BiTeO4 (P1), point defect Sb(Te) (3-fold site), 1 in every 8 substituted by PBEsol (remark: doubtful) -> substitution energy 0.4 eV
SnPbLa2O6 (R3), point defect Cl(O) (3-fold site), 1 in every 24 substituted by r2SCAN (remark: doubtful) -> substitution energy 2.9 eV
Nb2HfB4 (Immm), point defect C(B) (9-fold site), 1 in every 20 substituted by mBEEF -> substitution energy 1.6 eV
2H-TaS2, point defect Pb(Ta), 1 in every 8 substituted by rVV10 -> substitution energy 4.8 eV